## Cs2AuCdO [P21/m]
r2SCAN+D3(BJ) results
N(E) within ~0.2 eV of E_F: 0.178 states/eV per atom

## Ta2Ru3 [I4/mmm]
rMS-RPBEl results
N(E) within ~0.2 eV of E_F: 0.633 states/eV per atom